First-principles data

Task: estimate the DFT (PBEsol) result for VRu<sub>3</sub> intermetallic (Pm-3m).
Answer: DOS within ~0.2 eV of E<sub>F</sub> 1.158 states/eV per atom, avg. Fermi velocity v<sub>F</sub> 4.466 10⁵ m/s, Voigt–Reuss–Hill shear modulus 152.3 GPa, E<sub>VRH</sub> 391.9 GPa, elastic constant C<sub>11</sub> 441.3 GPa and elastic constant C<sub>12</sub> 239.0 GPa